First-principles data

## TiMgN2 [Pnma]
r2SCAN shifted to the HSE06 gap results
refractive index at long wavelengths: 2.64
electronic permittivity: 6.97
refractive index at 589 nm: 2.92
birefringence at long wavelengths: 0.127
birefringence at 589 nm: 0.254
onset of direct absorption at 1 per μm: 2.08 eV

## InRbP2Se7 [C2]
r2SCAN+rVV10 shifted to the HSE06 gap results
refractive index at long wavelengths: 2.47
electronic permittivity: 6.10
refractive index at 589 nm: 2.75
birefringence at long wavelengths: 0.105
birefringence at 589 nm: 0.245
onset of direct absorption at 1 per μm: 2.26 eV

## PaNdSe4 [C2/m]
r2SCAN+rVV10 shifted to the HSE06 gap results
refractive index at long wavelengths: 2.60
electronic permittivity: 6.76
refractive index at 589 nm: 2.98
birefringence at long wavelengths: 0.379
birefringence at 589 nm: 0.621
onset of direct absorption at 1 per μm: 2.17 eV

## Co3K8O8 [C2/m]
r2SCAN+U shifted to the HSE06 gap results
refractive index at long wavelengths: 1.70
electronic permittivity: 2.88
refractive index at 589 nm: 1.75
birefringence at long wavelengths: 0.196
birefringence at 589 nm: 0.234
Abbe number: 18

## YPS [P2_1/m]
r2SCAN shifted to the HSE06 gap results
refractive index at long wavelengths: 1.72
electronic permittivity: 2.96
refractive index at 589 nm: 1.74
birefringence at long wavelengths: 0.009
birefringence at 589 nm: 0.009
Abbe number: 63
lab value: Y2Si2O7 (phase not stated): refractive index = 1.738 (at 589 nm, middle principal value)

## Np3AgRb2O12 [R-3m]
r2SCAN shifted to the HSE06 gap+SOC results
refractive index at long wavelengths: 2.17
electronic permittivity: 4.72
refractive index at 589 nm: 2.40
birefringence at long wavelengths: 0.064
birefringence at 589 nm: 0.148
onset of direct absorption at 1 per μm: 2.31 eV

## CuLaSe2 [P2_1/c]
r2SCAN+rVV10 shifted to the HSE06 gap results
refractive index at long wavelengths: 3.05
electronic permittivity: 9.31
refractive index at 589 nm: 3.49
birefringence at long wavelengths: 0.132
birefringence at 589 nm: 0.080
onset of direct absorption at 1 per μm: 0.73 eV

## Ra3TcO6 [C2/m]
r2SCAN shifted to the HSE06 gap results
refractive index at long wavelengths: 2.36
electronic permittivity: 5.56
refractive index at 589 nm: 2.26
birefringence at long wavelengths: 0.213
birefringence at 589 nm: 0.302
onset of direct absorption at 1 per μm: 1.34 eV

## PtBa2H6 [Cmce]
r2SCAN shifted to the HSE06 gap results
refractive index at long wavelengths: 2.32
electronic permittivity: 5.37
refractive index at 589 nm: 2.59
birefringence at long wavelengths: 0.270
birefringence at 589 nm: 0.531
onset of direct absorption at 1 per μm: 2.73 eV

## Mg2PbRb3Cl9 [P-3m1]
r2SCAN shifted to the HSE06 gap+SOC results
refractive index at long wavelengths: 1.75
electronic permittivity: 3.07
refractive index at 589 nm: 1.79
birefringence at long wavelengths: 0.015
birefringence at 589 nm: 0.016
Abbe number: 28

## MgTlRbCl4 [P2_1/m]
r2SCAN+rVV10 shifted to the HSE06 gap results
refractive index at long wavelengths: 1.75
electronic permittivity: 3.05
refractive index at 589 nm: 1.78
birefringence at long wavelengths: 0.043
birefringence at 589 nm: 0.047
Abbe number: 31

## RbK3Np2Te6 [C2/m]
r2SCAN+rVV10 shifted to the HSE06 gap results
refractive index at long wavelengths: 2.56
electronic permittivity: 6.56
refractive index at 589 nm: 2.74
birefringence at long wavelengths: 0.354
birefringence at 589 nm: 0.513
onset of direct absorption at 1 per μm: 1.17 eV

## TaIrSi [F-43m]
r2SCAN shifted to the HSE06 gap results
refractive index at long wavelengths: 3.81
electronic permittivity: 14.5
refractive index at 589 nm: 4.44
onset of direct absorption at 1 per μm: 2.25 eV
calculated onset above band gap: 0.79 eV
onset of direct absorption at 10 per μm: 2.58 eV

## CoPTe [Pca21]
r2SCAN shifted to the HSE06 gap results
refractive index at long wavelengths: 4.49
electronic permittivity: 20.2
refractive index at 589 nm: 5.94
birefringence at long wavelengths: 0.204
birefringence at 589 nm: 0.330
onset of direct absorption at 1 per μm: 1.43 eV

## YKTe2 [R-3m]
r2SCAN shifted to the HSE06 gap+SOC results
refractive index at long wavelengths: 2.45
electronic permittivity: 6.01
refractive index at 589 nm: 2.73
birefringence at long wavelengths: 0.159
birefringence at 589 nm: 0.283
onset of direct absorption at 1 per μm: 2.73 eV

## C15H11I2MnN3 [C2/c]
r2SCAN+rVV10 shifted to the HSE06 gap results
refractive index at long wavelengths: 1.88
electronic permittivity: 3.54
refractive index at 589 nm: 1.95
birefringence at long wavelengths: 0.343
birefringence at 589 nm: 0.393
onset of direct absorption at 1 per μm: 2.97 eV

## Bi2Ba3Se6 [C2/m]
r2SCAN+rVV10 shifted to the HSE06 gap results
refractive index at long wavelengths: 2.87
electronic permittivity: 8.22
refractive index at 589 nm: 3.42
birefringence at long wavelengths: 0.225
birefringence at 589 nm: 0.597
onset of direct absorption at 1 per μm: 1.94 eV

## FeP3 [P-1]
r2SCAN shifted to the HSE06 gap results
refractive index at long wavelengths: 3.73
electronic permittivity: 13.9
refractive index at 589 nm: 4.30
birefringence at long wavelengths: 0.125
birefringence at 589 nm: 0.296
onset of direct absorption at 1 per μm: 2.17 eV

## ZrHfS4 [C2/m]
r2SCAN+rVV10 shifted to the HSE06 gap results
refractive index at long wavelengths: 2.78
electronic permittivity: 7.74
refractive index at 589 nm: 3.20
birefringence at long wavelengths: 0.417
birefringence at 589 nm: 0.638
onset of direct absorption at 1 per μm: 2.58 eV

## Mo2WSe2S4 [P3m1]
r2SCAN+rVV10 shifted to the HSE06 gap results
refractive index at long wavelengths: 3.44
electronic permittivity: 11.8
refractive index at 589 nm: 4.12
birefringence at long wavelengths: 0.789
birefringence at 589 nm: 1.354
onset of direct absorption at 1 per μm: 1.87 eV

## Ta2Ce5O12 [C2/m]
r2SCAN+U shifted to the HSE06 gap results
refractive index at long wavelengths: 2.18
electronic permittivity: 4.74
birefringence at long wavelengths: 0.316
birefringence at 589 nm: 1.357
onset of direct absorption at 1 per μm: 1.71 eV
calculated onset above band gap: 0.21 eV

## Bi2CaF8 [I4/mmm]
r2SCAN shifted to the HSE06 gap results
refractive index at long wavelengths: 1.67
electronic permittivity: 2.79
refractive index at 589 nm: 1.69
birefringence at long wavelengths: 0.026
birefringence at 589 nm: 0.028
Abbe number: 42

## Ag3Ge5P6 [I-43m]
r2SCAN shifted to the HSE06 gap results
refractive index at long wavelengths: 3.86
electronic permittivity: 14.9
refractive index at 589 nm: 4.60
onset of direct absorption at 1 per μm: 0.98 eV
calculated onset above band gap: 0.05 eV
onset of direct absorption at 10 per μm: 1.49 eV

## C20H24Cl4N6Zn2 [P-1]
r2SCAN+rVV10 shifted to the HSE06 gap results
refractive index at long wavelengths: 1.74
electronic permittivity: 3.02
refractive index at 589 nm: 1.79
birefringence at long wavelengths: 0.240
birefringence at 589 nm: 0.294
Abbe number: 19